Calculated properties

formula & symmetry & system & theory & remark & ΔE$_{sub}$ [eV] \\
\hline
TaB$_2$ & P-3m1, #164 & substitutional Ni impurity at the Ta site, substituted fraction x = 1/18 & PBEsol & - & 1.25 \\
orthorhombic YVO$_3$ & - & substitutional Br impurity at the O site (4-fold site), substituted fraction x = 1/24 & r2SCAN & - & 6.04 \\
Hf$_5$S$_4$Se$_4$Te$_2$ & Cm, #8 & substitutional Bi impurity at the Se site (site 3 of 4), substituted fraction x = 1/8 & HSE06+D3(BJ) & doubtful: it includes the strain energy of another functional's geometry & 3.04 \\
Ba$_2$MgZn$_3$Ga$_4$ & C222, #21 & substitutional Au impurity at the Zn site (5-fold site), substituted fraction x = 1/9 & optPBE-vdW & doubtful: it includes the strain energy of another functional's geometry & -0.58 \\
Ni2InBi & P-6m2 & Ge substituting for Bi (site 1 of 2), 1 in 9 & SevenNet-l3i5 (machine-learned potential) & - & -0.71 \\
FeF$_3$ & I4$_1$/amd, #141 & substitutional Mn impurity at the Fe site, substituted fraction x = 1/8 & GAM & doubtful: it includes the strain energy of another functional's geometry & -0.67 \\
FrMnBr3 & P63/mmc & Te substituting for Br, 1 in 18 & PBEsol & not the ground state & 2.16 \\
In$_3$AlP$_4$ & I-42m, #121 & substitutional Zn impurity at the In site (site 1 of 2), substituted fraction x = 1/12 & MACE-MPA-0 (machine-learned potential) & - & 0.03 \\
Heusler ScPd$_2$In & Fm-3m, #225 & substitutional Pt impurity at the Pd site, substituted fraction x = 1/16 & PBEsol & - & -0.24 \\
TiCoNiZn & F-43m, #216 & substitutional Pt impurity at the Co site, substituted fraction x = 1/8 & PBEsol & - & -0.79 \\
Ni3Ti-type ZrPt$_3$ & - & substitutional Hf impurity at the Zr site (site 2 of 2), substituted fraction x = 1/8 & TM & doubtful: it includes the strain energy of another functional's geometry & -0.21 \\
MgZnO$_2$ & P3m1, #156 & substitutional In impurity at the Zn site, substituted fraction x = 1/9 & r2SCAN & - & 1.43 \\
Co$_3$N & P6$_3$22, #182 & substitutional S impurity at the N site, substituted fraction x = 1/6 & r2SCAN+rVV10 & doubtful: it includes the strain energy of another functional's geometry & 0.64 \\
orthorhombic CuGeO$_3$ & Pmma, #51 & substitutional Sb impurity at the Cu site, substituted fraction x = 1/8 & rVV10 & not the ground state & -0.56 \\
La$_2$PtCu$_3$Al$_4$ & C222, #21 & substitutional Hg impurity at the Al site (site 2 of 3), substituted fraction x = 1/12 & MS-B86bl & doubtful: it includes the strain energy of another functional's geometry & 0.44 \\
Zr$_5$Sb$_4$ & P6$_3$/mcm, #193 & substitutional P impurity at the Sb site (8-fold site), substituted fraction x = 1/16 & PBEsol & - & -1.87 \\